## GaSF (Pnnm), sheet, 1 layer
r2SCAN+D3(BJ) results
effective mass of electrons: 0.36 mₑ

## VCu₃SSe₃ (R3m)
LDA results
effective mass of electrons: 1.50 mₑ